## Ag7Cu (Fm-3m)
GGA-PBEsol results
E_f: 0.04 eV/atom

## Ba2Pd4AuP3 (P-4m2)
GGA-PBEsol results
DOS within ~0.2 eV of EF: 0.481 states/eV per atom